DFT results

According to r2SCAN+D3(BJ), BiSb3Se2Te4 (space group Pm) has an energy relative to the composition-weighted average of Sb₂SeTe₂ and Bi₂SeTe₂ in their R3̄m forms of 2.141 meV per atom.